Calculated properties

According to PBEsol with a finer k-mesh on r²SCAN+rVV10 geometries, ferroelectric orthorhombic (Pca2_1) HfO2(001) sandwiched between short-circuited Co-terminated CoSi2(001) electrodes (8 cation planes thick, fluorite-type CoSi2 strained to fit the film, abrupt single-domain model, polarization counted from cubic fluorite) (remark: the same calculation in r2SCAN+rVV10 missed its lab check; the electrode is strained by up to 5.6%; includes any change in the interface's bonding) has an electron barrier change ΔΦn upon polarization switching (away from the electrode minus toward it) of -1.51 eV.

At the PBEsol with a finer k-mesh on r²SCAN+rVV10 geometries level, a zero-bias junction of FE Hf0.5Zr0.5O2(001) (Pca2_1) with Ti-terminated TiN(111) on both sides (8 cation planes thick, ordered alloy, rock-salt TiN strained to fit the film, abrupt single-domain model, polarization counted from cubic fluorite, with Al in place of the metal of the electrode's first plane at its top interface, at the bottom electrode) (remark: the same calculation in r2SCAN+rVV10 missed its lab check; electrons in the film probably pin an interface's barrier; includes any change in the interface's bonding) shows an electron barrier change ΔΦn upon polarization switching (away from the electrode minus toward it) of 0.49 eV.

According to PBEsol with a finer k-mesh on r²SCAN+rVV10 geometries, a w-Al0.86Sc0.14N(0001) capacitor (Rh(111) electrodes, shorted, V = 0) (8 cation planes thick, ordered alloy with zigzag chains of the rarer cation, fcc Rh strained to fit the film, abrupt single-domain model) (remark: the same calculation in r2SCAN+rVV10 missed its lab check; includes any change in the interface's bonding) has an electron barrier change ΔΦn upon polarization switching (away from the electrode minus toward it) of -0.10 eV.

According to r²SCAN+rVV10, a shorted capacitor of wurtzite Al0.67Sc0.33N (0001) on Pt(111) and under Zr-ended ZrN(111) (8 cation planes thick, ordered alloy with zigzag chains of the rarer cation, fcc Pt and rock-salt ZrN strained to fit the film, abrupt single-domain model, at the top electrode) (remark: this method missed its lab check; includes any change in the interface's bonding) has an electron barrier change ΔΦn upon polarization switching (away from the electrode minus toward it) of 0.59 eV and an effective electrode screening length (λ_eff) of 0.025 Å.

According to r²SCAN+rVV10, the short-circuited Ru(0001)/Pca2_1-HfO2(111)/Ru(0001) heterostructure (6 cation planes thick, hcp Ru strained to fit the film, abrupt single-domain model, polarization counted from cubic fluorite, with 1/2 O added and 1/2 H added for each outermost cation at its top interface, at the bottom electrode) (remark: this method missed its lab check; includes any change in the interface's bonding) has an electron barrier change ΔΦn upon polarization switching (away from the electrode minus toward it) of -0.19 eV and an effective electrode screening length (λ_eff) of -0.026 Å.

According to PBEsol with a finer k-mesh on r²SCAN+rVV10 geometries, a metal-ferroelectric-metal stack of (001)-oriented P4mm PbZr0.5Ti0.5O3 and Pd(001) electrodes at zero bias (16 cation planes thick, ending in (Zr,Ti)O2 below and PbO above, ordered alloy, fcc Pd strained to fit the film, single domain, at the top electrode) (remark: the same calculation in r2SCAN+rVV10 missed its lab check; sensitive to the k-mesh; sensitive to spin; an interface reacted; includes any change in the interface's bonding) has an electron barrier change ΔΦn upon polarization switching (away from the electrode minus toward it) of -0.19 eV.

According to r²SCAN+rVV10, a zero-bias junction of FE Hf0.5Zr0.5O2(001) (Pca2_1) with B-terminated TiB2(0001) on both sides (8 cation planes thick, ordered alloy, AlB2-type TiB2 strained to fit the film, abrupt single-domain model, polarization counted from cubic fluorite) (remark: this method missed its lab check; includes any change in the interface's bonding) has an electron barrier change ΔΦn upon polarization switching (away from the electrode minus toward it) of -1.01 eV and an effective electrode screening length (λ_eff) of -0.066 Å.

At the TASK on r²SCAN+rVV10 geometries level, a shorted capacitor of polar (Pca21) ZrO2 (111) between Ru(0001) electrodes (8 cation planes thick, hcp Ru strained to fit the film, abrupt single-domain model, polarization counted from cubic fluorite) (remark: the same calculation in r2SCAN+rVV10 missed its lab check; includes any change in the interface's bonding) shows an electron barrier change ΔΦn upon polarization switching (away from the electrode minus toward it) of -0.28 eV.

At the RPBE on r²SCAN+rVV10 geometries level, ferroelectric orthorhombic (Pca2_1) Hf0.5Zr0.5O2(001) sandwiched between short-circuited Si-terminated CoSi2(001) electrodes (8 cation planes thick, ordered alloy, fluorite-type CoSi2 strained to fit the film, abrupt single-domain model, polarization counted from cubic fluorite, with 1 O added for each outermost cation at its top interface, at the top electrode) (remark: the same calculation in r2SCAN+rVV10 missed its lab check; the electrode is strained by up to 5.1%; an electrode reconstructed; includes any change in the interface's bonding) shows an electron barrier change ΔΦn upon polarization switching (away from the electrode minus toward it) of 0.23 eV.

At the LDA on r²SCAN+rVV10 geometries level, a shorted MIM structure with nickel-terminated NiAl(001) plates and a (001)-oriented P4mm PbTiO3 insulator (16 cation planes thick, ending in TiO2 below and PbO above, CsCl-type NiAl strained to fit the film, abrupt single-domain model, at the top electrode) (remark: the same calculation in r2SCAN+rVV10 missed its lab check; a band edge may be pinned at the Fermi level; carriers spilled into the film in r2SCAN+rVV10, so barriers and fields reflect a pinned band edge, not the interface; includes any change in the interface's bonding) shows an electron barrier change ΔΦn upon polarization switching (away from the electrode minus toward it) of 0.48 eV.

At the r²SCAN+rVV10 level, a zero-bias junction of FE HfO2(001) (Pca2_1) with Ta-terminated TaN(111) on both sides (8 cation planes thick, rock-salt TaN strained to fit the film, abrupt single-domain model, polarization counted from cubic fluorite) (remark: this method missed its lab check; an electrode reconstructed; includes any change in the interface's bonding) shows an electron barrier change ΔΦn upon polarization switching (away from the electrode minus toward it) of -0.85 eV and an effective electrode screening length (λ_eff) of -0.060 Å.

At the LDA on r²SCAN+rVV10 geometries level, a w-Al0.67Sc0.33N(0001) capacitor (Pt(111) electrodes, shorted, V = 0) (8 cation planes thick, ordered alloy with zigzag chains of the rarer cation, fcc Pt strained to fit the film, single domain, with 1/3 O added for each outermost cation at its top interface, at the bottom electrode) (remark: the same calculation in r2SCAN+rVV10 missed its lab check; an interface reacted; includes any change in the interface's bonding) shows an electron barrier change ΔΦn upon polarization switching (away from the electrode minus toward it) of -0.53 eV.

At the LDA on r²SCAN+rVV10 geometries level, a metal-ferroelectric-metal stack of (001)-oriented P4mm PbTiO3 and Rh(001) electrodes at zero bias (16 cation planes thick, ending in TiO2 below and PbO above, fcc Rh strained to fit the film, abrupt single-domain model, at the bottom electrode) (remark: the same calculation in r2SCAN+rVV10 missed its lab check; carriers spilled into the film in r2SCAN+rVV10, so barriers and fields reflect a pinned band edge, not the interface; includes any change in the interface's bonding) shows an electron barrier change ΔΦn upon polarization switching (away from the electrode minus toward it) of 1.05 eV.

According to LDA on r²SCAN+rVV10 geometries, the Pt(111)/Pca2_1-Hf0.5Zr0.5O2(111)/Pt(111) junction in short circuit (6 cation planes thick, ordered alloy, fcc Pt strained to fit the film, abrupt single-domain model, polarization counted from cubic fluorite, with W in place of all the outermost cations and 1 O added for each outermost cation at its top interface, at the top electrode) (remark: the same calculation in r2SCAN+rVV10 missed its lab check; an electrode reconstructed; sensitive to spin; includes any change in the interface's bonding) has an electron barrier change ΔΦn upon polarization switching (away from the electrode minus toward it) of 0.34 eV.

At the PBEsol on r²SCAN+rVV10 geometries level, a shorted capacitor of polar (Pca21) Hf0.5Zr0.5O2 (001) on Ti-ended TiN(111) and under Ta(110) (8 cation planes thick, ordered alloy, rock-salt TiN and bcc Ta strained to fit the film, abrupt single-domain model, polarization counted from cubic fluorite, at the top electrode) (remark: the same calculation in r2SCAN+rVV10 missed its lab check; includes any change in the interface's bonding) shows an electron barrier change ΔΦn upon polarization switching (away from the electrode minus toward it) of -0.61 eV.

According to PBEsol on r²SCAN+rVV10 geometries, a w-Al0.67Sc0.33N(0001) capacitor (Mo(110) electrodes, shorted, V = 0) (8 cation planes thick, ordered alloy with zigzag chains of the rarer cation, bcc Mo strained to fit the film, single domain, with Y in place of all the outermost cations at its top interface, at the top electrode) (remark: the same calculation in r2SCAN+rVV10 missed its lab check; an interface reacted; carriers spilled into the film in r2SCAN+rVV10, so barriers and fields reflect a pinned band edge, not the interface; includes any change in the interface's bonding) has an electron barrier change ΔΦn upon polarization switching (away from the electrode minus toward it) of -1.85 eV.

According to r²SCAN+rVV10, a short-circuited TiN(111)/Al0.67Sc0.33N(0001)/TiN(111) capacitor with a wurtzite film and Ti-terminated electrodes (8 cation planes thick, ordered alloy with zigzag chains of the rarer cation, rock-salt TiN strained to fit the film, abrupt single-domain model, with 1/3 H added for each outermost cation at its top interface, at the bottom electrode) (remark: this method missed its lab check; the electrode is strained by up to 5.6%; includes any change in the interface's bonding) has an electron barrier change ΔΦn upon polarization switching (away from the electrode minus toward it) of -1.08 eV and an effective electrode screening length (λ_eff) of -0.042 Å.

According to r²SCAN+rVV10, a shorted capacitor of wurtzite Ga0.67Sc0.33N (0001) between Ti-ended TiB2(0001) electrodes (8 cation planes thick, ordered alloy with zigzag chains of the rarer cation, AlB2-type TiB2 strained to fit the film, single domain) (remark: this method missed its lab check; the electrode is strained by up to 5.3%; an interface reacted; rough, as the potential in the film isn't linear; includes any change in the interface's bonding) has an electron barrier change ΔΦn upon polarization switching (away from the electrode minus toward it) of -0.36 eV and an effective electrode screening length (λ_eff) of -0.013 Å.

According to RPBE on r²SCAN+rVV10 geometries, the short-circuited W(110)/Pca2_1-Hf0.5Zr0.5O2(001)/W(110) heterostructure (8 cation planes thick, ordered alloy, bcc W strained to fit the film, abrupt single-domain model, polarization counted from cubic fluorite, with Mo in place of the metal of the electrode's first plane at its top interface, at the bottom electrode) (remark: the same calculation in r2SCAN+rVV10 missed its lab check; includes any change in the interface's bonding) has an electron barrier change ΔΦn upon polarization switching (away from the electrode minus toward it) of -0.49 eV.

According to LDA on r²SCAN+rVV10 geometries, a metal-ferroelectric-metal stack of (001)-oriented P4mm PbZr0.5Ti0.5O3 and Cu(001) electrodes at zero bias (16 cation planes thick, ending in (Zr,Ti)O2 below and PbO above, ordered alloy, fcc Cu strained to fit the film, single domain, at the bottom electrode) (remark: the same calculation in r2SCAN+rVV10 missed its lab check; an interface reacted; a band edge may be pinned at the Fermi level; includes any change in the interface's bonding) has an electron barrier change ΔΦn upon polarization switching (away from the electrode minus toward it) of 1.03 eV.

According to RPBE on r²SCAN+rVV10 geometries, a w-Ga0.67Sc0.33N(0001) capacitor (W(110) electrodes, shorted, V = 0) (8 cation planes thick, ordered alloy with zigzag chains of the rarer cation, bcc W strained to fit the film, single domain) (remark: the same calculation in r2SCAN+rVV10 missed its lab check; an interface reacted; includes any change in the interface's bonding) has an electron barrier change ΔΦn upon polarization switching (away from the electrode minus toward it) of -0.64 eV.

According to LDA on r²SCAN+rVV10 geometries, a shorted capacitor of wurtzite ZnO (0001) between C-ended TaC(111) electrodes (8 cation planes thick, rock-salt TaC strained to fit the film, abrupt single-domain model) (remark: the same calculation in r2SCAN+rVV10 missed its lab check; carriers spilled into the film in r2SCAN+rVV10, so barriers and fields reflect a pinned band edge, not the interface; includes any change in the interface's bonding) has an electron barrier change ΔΦn upon polarization switching (away from the electrode minus toward it) of -1.45 eV.

At the r²SCAN+rVV10 level, a shorted capacitor of polar (Pca21) Hf0.5Zr0.5O2 (001) between RuAl(110) electrodes (8 cation planes thick, ordered alloy, CsCl-type RuAl strained to fit the film, abrupt single-domain model, polarization counted from cubic fluorite, with 1/2 O added and 1/2 H added for each outermost cation at its top interface, at the bottom electrode) (remark: this method missed its lab check; includes any change in the interface's bonding) shows an electron barrier change ΔΦn upon polarization switching (away from the electrode minus toward it) of -0.08 eV and an effective electrode screening length (λ_eff) of -0.006 Å.

At the TASK on r²SCAN+rVV10 geometries level, a shorted capacitor of polar (Pca21) HfO2 (111) between Au(111) electrodes (6 cation planes thick, fcc Au strained to fit the film, abrupt single-domain model, polarization counted from cubic fluorite) (remark: the same calculation in r2SCAN+rVV10 missed its lab check; the electrode is strained by up to 7.7%; an electrode reconstructed; includes any change in the interface's bonding) shows an electron barrier change ΔΦn upon polarization switching (away from the electrode minus toward it) of 0.67 eV.